Calculated properties

formula & symmetry & system & method & remark & result \\
\hline
ferroelectric Pca2_1 Hf₀.₅Zr₀.₅O₂(111) film sandwiched between Ru(0001) electrodes under short-circuit conditions & - & 6 cation planes thick, ordered alloy, hcp Ru strained to fit the film, abrupt single-domain model, polarization counted from cubic fluorite, with In in place of all the outermost cations and 1/2 O removed for each outermost cation at its top interface, polarized away from the top interface & PBEsol on r²SCAN+rVV10 geometries & not checked against measurements & out-of-plane electric field in the film (negative when opposite to the polarization) -4.4 MV/cm \\
amorphous oxide with a metal composition of In:Ga:Zn = 3:2:1 & - & H atom (of a hydroxyl; nearest O at 0.984 and 1.80 Å; its O has Ga at 1.99 Å (which has 5 O), Ga at 2.04 Å (6 O)) at interstitial H (charge -1; as a hydroxyl; nearest metals Zn at 2.4 Å, Ga at 2.4 Å, Ga at 2.5 Å, Ga at 2.7 Å and In at 2.9 Å) & r2SCAN & such values missed their lab check, which had only other elements; a learned potential made the glass; metals trap two of the electrons, and in HSE06 such forms are almost never as stable as charge +1; includes a lasting rearrangement of the glass & ²H quadrupole coupling C_Q (eQV_zz/h) 0.228 MHz; η (EFG) 0.01 \\
α-cristobalite SiO2(101) with 4.9 single silanols per nm² & - & reaction O-WF4(OH)* + H2O → O-WF3(OH)2* + HF (co-reactant's ligand exchange; following O-H* + WF6 → O-WF5* + HF and then O-WF5* + H2O → O-WF4(OH)* + HF; the grafted W is bonded to one O of the surface), 1.63 nm² cell & rev-vdW-DF2//r²SCAN+rVV10 & r2SCAN+rVV10 missed its lab check on barriers & intrinsic activation energy (adsorbed state to transition state) 1.23 eV; E(TS) − E(separated reactants) 0.41 eV; reverse barrier from the adsorbed products 0.66 eV \\
conversion of one Pt(CH₂CHCH₂)₂(g) with 6 (CH₃)₂NNH₂(g) to Pt(s), releasing 6 CH₃NCH₂(g), 6 HCN(g) and 11 H₂(g) & - & - & CCSD(T) with measured sublimation enthalpies & - & reaction enthalpy at 298 K 5.67 eV \\
ordered Hf₀.₅Zr₀.₅O₂ & Pc & gallium replacing hafnium adjacent to tungsten replacing hafnium, polar orthorhombic phase, Hf and Zr in alternate (001) planes, charge -2, spin 3/2, about C1 symmetry, nucleus: O with 1 Ga at 1.93 Å, 1 W at 2.10 Å and 1 Zr at 2.13 Å, 2.1 Å from the atom with the most spin & HSE06 & - & ¹⁷O hyperfine coupling (Axx + Ayy + Azz)/3 0.03 MHz; ¹⁷O anisotropic hfi parameter (A∥ − a)/2 2.12 MHz; quadrupolar coupling constant χ of oxygen-17 4.06 MHz; quadrupole asymmetry parameter 0.81; Voronoi atomic spin population ρ 0.103 electrons; Np↑ − Np↓ in the atom's PAW sphere 0.026 electrons \\
gas-phase silylation Co(acac)2 + Si2H6 → Co(SiH3)(acac) + SiH3OC(CH3)(CHC(CH3)(O)) & - & acac: acetylacetonate & r²SCAN-D4//ωB97X-D3(BJ) & not checked against measurements; the saddle lies below the separated products & Δ‡H at 298 K (quartet path, vs. separated reactants) 97.6 kJ mol⁻¹ \\
heavily carbon-doped GaP (F-43m, 1.5×10²¹ dopant atoms/cm³ on 6.25% of the phosphorus sites) & - & periodic charge-neutral doping, pristine r2SCAN lattice constants, SOC not included & HSE06 on r²SCAN geometries & not checked against measurements & doping-induced valence band edge shift (aligned at the host cores) 0.119 eV; fraction of spectral weight preserved at the valence band edge 98 %; fraction of the valence band edge state on carbon 4.2 %; doping-induced conduction band edge shift (aligned at the host cores) 0.081 eV; Bloch spectral weight of the CB edge 95 %; proportion of the CBM wavefunction residing on C 0.7 % \\
H elimination from adsorbed cyclo[CH₂CH₂CH₂CH₂CH₂CH₂CH₂CH₂] to cyclo[CH₂CH₂CH₂CH₂CH₂CH₂CH₂CH]* and H* on the η2-CuAl(001) surface terminated by both Al and Cu (axes b < c < a) & - & - & rev-vdW-DF2 & not checked against measurements & reaction energy for separately adsorbed reactants and products 0.01 eV \\
unmodified NiAl (110) surface & - & ordered monolayer of the phosphonic acid C8H19O3P (R-PO(OH)2 → RPO3* + H2, R = octyl) & rev-vdW-DF2 & not checked against measurements; a small difference, which magnifies errors; at one density or more, the molecules pull a cation off the surface, and may etch it & reaction energy ΔEr per molecule inserted into the monolayer (from 3.46 to 4.33 molecules/nm², negative if downhill) -0.1 eV \\
adsorbed chlorine atom on freestanding single-layer MoS₂ (2H phase) under a biaxial tensile strain of 4% & - & - & rev-vdW-DF2 & not checked against measurements & E^f[D^0] with Cl₂(g) as the reservoir 0.40 eV \\
amorphous Ga-Zn oxide (Ga:Zn = 1:2) & - & O atom (bonded to 1 Ga and 3 Zn; 2.65 Å from the defect) at an O vacancy holding one H (charge -1; as H on metal; the missing O was bonded to 1 Ga and 2 Zn; nearest metals Zn at 1.3 Å, Zn at 2.0 Å, Ga at 2.7 Å, Ga at 3.2 Å and Ga at 3.4 Å) & r2SCAN & such values missed their lab check; a learned potential made the glass; metals trap two of the electrons, and in HSE06 such forms are almost never as stable as charge +1 & C_Q(¹⁷O) -3.31 MHz; η (EFG) 0.64 \\
hexagonal lanthanum(III) oxide & - & cobalt replacing lanthanum, net spin moment: 5 μB for charge +1, 4 μB for charge 0 & HISS & the host also self-traps holes; such barriers missed their lab check, and real ones can be far lower & classical thermal barrier for hole capture from the 1D configuration-coordinate model, starting charge state 0 0.00 eV; activation barrier for capture of a hole at charge 0, Marcus model 0.00 eV \\
tetragonal BaTiO3 & P4mm & Gd on Ti's site & DD-RSH-CAM & the perfect host is probably unstable at 0 K; set by a bond between the host's own atoms, which hardly bind the guest; this method missed its lab check; 4f levels left out & transition level ε(+/−) measured from the VBM 1.01 eV; transition level ε(+/−) measured down from the CBM 3.30 eV \\
Li/Sc co-doped rocksalt ZnO with 8.33% Li and 8.33% Sc on the cation sites & - & fully relaxed Zn₄₀Li₄Sc₄O₄₈ supercell, one special quasi-random structure & r²SCAN+rVV10 & - & ECN(Zn) 5.9; average bond distance of Zn to its bonded neighbors 2.125 Å; ECN(Sc) 5.9; average bond distance of Sc to its bonded neighbors 2.104 Å; ECN(Li) 5.8; average bond distance of Li to its bonded neighbors 2.169 Å \\
monoclinic hafnium dioxide & - & barium replacing hafnium adjacent to tantalum replacing hafnium, net spin moment: 1 μB for charge -2, 2 μB for charge -3 & DD-r²SCAN & the spin is unsure; the pair isn't bound at some charges; the host also self-traps holes; such values missed their lab check & vertical emission energy for radiative hole capture at charge state -3 5.19 eV \\
lanthanum and vanadium co-doped HfO₂, monoclinic P21/c polymorph, 3.12% and 3.12% of cation sites respectively & - & fully relaxed Hf₃₀LaVO₆₄ supercell, one special quasi-random structure & PBEsol & not checked against measurements & shortest pseudocubic lattice parameter 5.106 Å; bpc (apc ≤ bpc ≤ cpc) 5.187 Å; longest pseudocubic axis 5.272 Å \\
zinc blende ZnO with Mn on 4.17% of the cation sites & - & stress-free, one quasi-random Zn46Mn2O48 cell & PBEsol & not checked against measurements & lattice constant a 4.553 Å \\
F_O in amorphous In-Ga-Zn-O (In:Ga:Zn = 1:3:6) & - & mean across sites & HISS + transition-state theory with r²SCAN prefactors & a learned potential made the glass; not checked against measurements; a lower hop is often missed; one hop doesn't show how mobile it is & log10 of the F jump frequency per second via the lowest-barrier path, q = +1, at 100 °C -6.5; log10 of the F jump frequency per second via the lowest-barrier path, q = +1, at 250 °C -0.9; log10 of the F jump frequency per second via the lowest-barrier path, q = +1, at 400 °C 2.2 \\
Na monomer on bare RuAl(110) & - & - & transition-state theory on rev-vdW-DF2 & the same calculation in r2SCAN+rVV10 missed its lab check on barriers; the prefactor is assumed, and may be tenfold off; only a scale, as the barrier is under 3 kT & jump rate per path along the easiest diffusion direction at 100 °C 1.4e+11 s⁻¹; jump rate per path along the easiest diffusion direction at 250 °C 2.9e+11 s⁻¹; jump rate per path along the easiest diffusion direction at 400 °C 4.4e+11 s⁻¹ \\
N on O's site with added H near the interface of amorphous Al2O3 on amorphous InGaZnO4 & - & 6.6 Å into the amorphous InGaZnO4 from interface 2 & HSE06 & one site in one model; includes a wider rearrangement of the stack; an unsure charge correction; the passivant doesn't stay bonded at the defect; its depth differs with its charge; not checked against measurements & dissociation energy for release of a free H atom, EF = E_VBM of a-InGaZnO₄ 5.33 eV; detachment energy of hydrogen as a free atom when the Fermi level lies at midgap of amorphous InGaZnO₄ 4.02 eV \\
Ru(0001) with one hcp-bound O atom per four top-layer Ru atoms (2×2 periodicity) & - & surface Ru atom (bonded to 9 Ru, and to N of the adsorbate; 1.1 Å below the adsorbate-free surface's top heavy atom) beside reacted SiH3(NEt2) (split into C4H11NSi (on O and Ru) and 2 × H (on Ru)), θ = 0.99 nm⁻² & PBEsol ΔSCF on r²SCAN+rVV10 geometries & its lab check passed, but had no case like this; other products may be lower & Ru 3d5/2 core-level binding energy (CLBE, Fermi-level reference, aligned to one measured peak) 279.95 eV; EB(Ru 3d5/2) − EB(substrate Ru 3d5/2) -0.04 eV \\
ZnInGaO₄ (IGZO) & R3m & platinum replacing gallium, ordered cell, neutral defect with 1 unpaired spin, defect density 1e20 cm⁻³ & HSE06 (partly with r²SCAN force constants) + T-matrix and Boltzmann transport & the same calculation in r2SCAN missed its lab check; leaves out scattering by the defect's spin or reorientation; the real, disordered material conducts heat much less well & average inverse relaxation time for phonon-defect scattering at 0.5 THz (force-constant change ΔK only) 0.036 ns⁻¹; average inverse relaxation time for phonon-defect scattering at 1 THz (force-constant change ΔK only) 0.62 ns⁻¹; average inverse relaxation time for phonon-defect scattering at 1.5 THz (force-constant change ΔK only) 4.0 ns⁻¹; average inverse relaxation time for phonon-defect scattering at 2 THz (force-constant change ΔK only) 24 ns⁻¹; average inverse relaxation time for phonon-defect scattering at 3 THz (force-constant change ΔK only) 47 ns⁻¹; average inverse relaxation time for phonon-defect scattering at 4 THz (force-constant change ΔK only) 39 ns⁻¹ \\
TiAl₃ (titanium trialuminide) & I4/mmm & yttrium replacing aluminum, most stable of the symmetry-inequivalent sites, chemical-potential limits from the pure elements or the onset of spontaneous vacancies, other compounds neglected & PBEsol on r²SCAN geometries & not checked against measurements & dissolution energy of Y from bulk Y (Ti-rich) 0.75 eV; dissolution energy of Y from bulk Y (Al-rich) 1.29 eV \\
WN & Pm-3m & Cl migration by the interstitial mechanism, at rest Cl takes a site of N and pushes that atom out, at the highest saddle for diffusion in three dimensions, Cl next to 3 N and 2 W & r2SCAN & - & Bader charge on Cl -0.27 e; chlorine atomic volume V from Bader partitioning 11.6 Å³ \\